Computed values

Crystal  Functional  Decimal logarithm of the random telegraph signal noise in µV
threefold F in HfO2, 2 nm on 1.205 nm of SiO2 with a dipole of +0.4 V  HSE06 trap levels in a Markov noise model with charge-sheet steps  1.93